First-principles data

The Sb(Sn) defect (6-fold site) in trigonal As2 Se6 Sn3 (space group P-3, No. 147) (1-in-9 replacement) was studied in MS-PBEl (remark: doubtful: it includes the strain energy of another functional's geometry), where its substitution energy equals 1.15 eV. rhombohedral La2 Pt1 Se1(11-20) (space group R-3m, No. 166) (12.4-Å-thick slab) was studied in PBEsol, where its work function equals 2.86 eV. orthorhombic Ge8 Sc3 Y1 (space group C222, No. 21) was studied in HSE06, where its volume equals 20.2 Å³ per atom. The Ge(Al) defect in cubic Al2 O1 Y6 (space group Fm-3m, No. 225) (25% Ge doping) was studied in HSE06, where its density of states within about 0.4 eV of the Fermi level equals 0.788 states/eV per atom. Within WC, trigonal Al6 Co1 Cu3(11-20) (space group P3m1, No. 156) (4.1-Å-thick slab) (remark: doubtful: it includes the strain energy of another functional's geometry) is found to have a surface energy of 1.63 J/m². Within HSE06, WCr4 (space group I4/m) is found to have a theoretical band gap of 0.00 eV. The (10-10) surface of CuAuO2 (space group P63/mmc) (7.7 Å film) was studied in MACE-MPA-0 (machine-learned potential), where its surface energy equals 0.26 J/m². Within HSE06, the V(N) (q = 0) defect (site 1 of 3) in orthorhombic Ca1 N4 Sr2 W1 (space group Pmn2_1, No. 31) (32 atoms per supercell) is found to have a mean outward shift of the defect site's first shell of neighbours of 0.269 Å and a largest shift of a host atom of 0.274 Å.